* NbWMoO9 [P3m1]: DFT (r2SCAN) (remark: doubtful) density of states within about 0.4 eV of the Fermi level 0.335 states/eV per atom
* AgPd [P4/nmm, #129], (2,2) superlattice: hybrid DFT (HSE06) density of states within about 0.4 eV of the Fermi level 0.409 states/eV per atom
* TaMoRu₂Au₂ [Amm2, No. 38]: vdW-DF-C09 density of states within about 0.4 eV of the Fermi level 0.699 states/eV per atom
* Sc$_{2}$HfAlC [P4/mmm, #123]: HISS+SOC density of states within about 0.4 eV of the Fermi level 0.318 states/eV per atom
* gray tin (Sn): MS2 density of states within about 0.4 eV of the Fermi level 0.075 states/eV per atom
* Y$_{2}$Fe$_{2}$BC [Imma, #74]: DFT (r2SCAN) density of states within about 0.4 eV of the Fermi level 0.890 states/eV per atom, highest zone-centre vibration of the computed cell 602.9 cm⁻¹, energy of mixing from YFeB and YFeC in the P4/nmm structure 32.13 meV/atom
* Zr$_{2}$Al [Amm2, #38]: BEEF-vdW density of states within about 0.4 eV of the Fermi level 0.847 states/eV per atom
* HfZr$_{3}$Pd$_{2}$ [P4mm, #99]: DFT (r2SCAN) density of states within about 0.4 eV of the Fermi level 0.666 states/eV per atom
* TiZr$_{3}$Pd$_{2}$ [P4mm, #99]: hybrid DFT (HSE06) density of states within about 0.4 eV of the Fermi level 0.564 states/eV per atom
* La$_{4}$Ga$_{2}$SiGe$_{5}$ [C2, #5]: DFT (PBEsol) density of states within about 0.4 eV of the Fermi level 0.444 states/eV per atom, highest zone-centre vibration of the computed cell 334.4 cm⁻¹
* Hf$_{3}$Rh$_{6}$Zn$_{2}$Ga [Immm, #71], P = 5 GPa: TM density of states within about 0.4 eV of the Fermi level 0.433 states/eV per atom
* W$_{3}$ZrTi$_{2}$N$_{6}$ [P4/mmm, #123], at the lattice parameters of Hf$_{3}$ZrTi$_{2}$N$_{6}$: DFT (PBEsol) density of states within about 0.4 eV of the Fermi level 0.590 states/eV per atom